Simulation summary

At the GGA-PBE level, hexagonal CoMnP (P-62m, No. 189) shows a μ_0M (PBE) of 1.04 T.
According to GGA-PBE, cubic AuFeCs2F6 (Fm-3m, No. 225) has a μ_0M (PBE) of 0.00 T.
According to GGA-PBE, tetragonal Mn2NaAs2 (I4/mmm, No. 139) has a μ_0M (PBE) of 0.00 T.
According to GGA-PBE, hexagonal Fe2RbF7 (P-62m, No. 189) has a μ_0M (PBE) of 0.00 T.
At the GGA-PBE level, rhombohedral RhCo6 (R-3, No. 148) shows a μ_0M (PBE) of 1.60 T.